DFT results

We ran DD-r2SCAN on In on Hf's site in HfO2 (space group Pca21) (net spin 1 μB at charge 0 and 0 μB at charge -1) (remark: the same atoms are lower as another defect; from an extrapolated curve; such values missed their lab check) and found that its E(q = 0, R_eq of q = -1) − E(q = 0, R_eq of q = 0) is 1.13 eV and its Huang–Rhys factor for lattice relaxation after the charge-state change -1 → 0, evaluated in charge state 0 is 36.
When the band of the wag of OH2 bonded to Mg (mixed with the rock of OH2 bonded to Mg; skeletal bend at Si bonded to four O; one mode per cell) at the reacting site before the step Mg-O-H* + Hf(NMe2)4 → Mg-O-Hf(NMe2)3* + HNMe2 (earlier: MgCp2 binds at O-H and loses Cp as CpH, then H2O replaces the grafted group's Cp with OH, releasing CpH) on hydroxylated α-cristobalite SiO2(101) (single silanols, 4.9 OH/nm²) (supercell cross-section 1.6 nm²) is calculated with r2SCAN+rVV10 (remark: such values missed their lab check in r2SCAN+rVV10; other bonds also changed, which the equation doesn't show), the harmonic wavenumber is 844 cm-1.